DFT results

a-ZrO₂ with a Sr₃Pt metal gate by r²SCAN (remark: a learned potential made the glass) -> Φm,vac (separated metal slab) 2.61 eV
a-HfSiO₄ with a Pt₃Bi metal gate by r²SCAN (remark: a learned potential made the glass) -> Φm,vac (separated metal slab) 4.05 eV, W_sep (unrelaxed) 0.432 J/m^2
AlLa on amorphous HfSiO4 by r²SCAN (remark: a learned potential made the glass) -> Φm,vac (separated metal slab) 2.51 eV, W_sep (unrelaxed) 2.04 J/m^2
a-ZrO₂ with a W metal gate by r²SCAN (remark: a learned potential made the glass) -> Φm,vac (separated metal slab) 4.29 eV, W_sep (unrelaxed) 3.15 J/m^2
a-HfO₂ with an Au₃Al metal gate by r²SCAN (remark: a learned potential made the glass) -> Φm,vac (separated metal slab) 4.55 eV, W_sep (unrelaxed) 1.36 J/m^2
a-Al₂O₃ with a GaTi metal gate by r²SCAN (remark: a learned potential made the glass) -> Φm,vac (separated metal slab) 3.87 eV, W_sep (unrelaxed) 1.50 J/m^2
AlPt on amorphous ZrO2 by r²SCAN (remark: a learned potential made the glass) -> Φm,vac (separated metal slab) 4.38 eV, W_sep (unrelaxed) 2.14 J/m^2
IrSb on amorphous HfO2 by r²SCAN (remark: a learned potential made the glass) -> Φm,vac (separated metal slab) 4.45 eV, W_sep (unrelaxed) 0.207 J/m^2
Pt3Si on amorphous Al2O3 by r²SCAN (remark: a learned potential made the glass) -> Φm,vac (separated metal slab) 5.14 eV, W_sep (unrelaxed) 1.32 J/m^2
a-HfO₂ with a Be₃Hf metal gate by r²SCAN (remark: a learned potential made the glass) -> Φm,vac (separated metal slab) 3.90 eV, W_sep (unrelaxed) 3.52 J/m^2
a-Al₂O₃ with a Pt₃Cu metal gate by r²SCAN (remark: a learned potential made the glass) -> Φm,vac (separated metal slab) 5.00 eV, W_sep (unrelaxed) 1.36 J/m^2
AlSr on amorphous HfO2 by r²SCAN (remark: a learned potential made the glass) -> Φm,vac (separated metal slab) 2.59 eV, W_sep (unrelaxed) 2.07 J/m^2
a-HfSiO₄ with an AuIr metal gate by r²SCAN (remark: a learned potential made the glass) -> Φm,vac (separated metal slab) 4.99 eV, W_sep (unrelaxed) 0.354 J/m^2
a-Al₂O₃ with a MoSn metal gate by r²SCAN (remark: a learned potential made the glass) -> Φm,vac (separated metal slab) 4.42 eV, W_sep (unrelaxed) 0.316 J/m^2
a-Al₂O₃ with a La₃Pt metal gate by r²SCAN (remark: a learned potential made the glass) -> Φm,vac (separated metal slab) 2.66 eV
a-Al₂O₃ with a LaTa metal gate by r²SCAN (remark: a learned potential made the glass) -> Φm,vac (separated metal slab) 2.72 eV, W_sep (unrelaxed) 2.72 J/m^2